Calculated properties

monoclinic HfO2, Ag_Hf; r²SCAN; Q_Bader(Ag), q = +1 1.52 e; Q_Bader(Ag), q = 0 1.39 e; Q_Bader(Ag), q = -1 1.24 e; Q_Bader(Ag), q = -2 1.04 e; Q_Bader(Ag), q = -3 0.69 e
4H-SiC (P6_3mc, #186), Ag_Si, site 2b, first coordination shell 4 × C, average site–C distance 1.89 Å; r²SCAN; Q_Bader(Ag), q = 0 0.44 e; Q_Bader(Ag), q = -1 0.40 e; Q_Bader(Ag), q = -2 0.33 e; Q_Bader(Ag), q = -3 0.24 e
2H-MoS2, Ag_Mo; r2SCAN+rVV10; Q_Bader(Ag), q = +1 0.47 e; Q_Bader(Ag), q = 0 0.48 e; Q_Bader(Ag), q = -1 0.47 e; Q_Bader(Ag), q = -2 0.41 e
cubic Y2O3 (Ia-3), Ag on Y's site, on the 8a site with 6 O neighbours at a mean 2.28 Å; r²SCAN; Q_Bader(Ag), q = +2 1.49 e; Q_Bader(Ag), q = +1 1.32 e; Q_Bader(Ag), q = -1 0.93 e; Q_Bader(Ag), q = -2 0.59 e
rutile SnO2 (P42/mnm), Ag on Sn's site; r²SCAN; Q_Bader(Ag), q = +1 1.63 e; Q_Bader(Ag), q = 0 1.50 e; Q_Bader(Ag), q = -1 1.36 e
B-Ta2O5 (C2/c), Ag on Ta's site; r²SCAN; Q_Bader(Ag), q = +3 1.39 e; Q_Bader(Ag), q = -1 1.52 e; Q_Bader(Ag), q = -3 1.16 e; Q_Bader(Ag), q = -4 0.81 e
zinc-blende InP (F-43m, #216), Ag_i; r2SCAN+rVV10; Q_Bader(Ag), q = +1 0.16 e
AgCl(100) facet, top Ag atom (originally bonded to 4 Cl) carrying 1 CH3 (the surface has 1 Cl fewer), 1.81 nm² supercell; r2SCAN+rVV10 (remark: includes a rearrangement of the surface; the whole slab distorted, so it may not be the real surface); Bader charge of the Ag atom 0.49 e; total Bader charge of the ligands -0.16 e; distance the Ag atom is displaced outwards -0.10 Å; shortest Ag–surface bond length 2.62 Å; number of unbroken bonds between the Ag atom and the surface 2